Simulation summary

Compound  Symmetry  Functional  Remark  Average Zn-site bond length (first coordination sphere) [Å]
ZnCd3Te3S  Cm  r2SCAN meta-GGA  doubtful: a label or description may not fit the structure that was computed  2.353
RbLiZn3O4  Cm  HSE06 hybrid DFT  -  2.074
ZnSnSSe  Cm  DFT (PBEsol)  -  2.565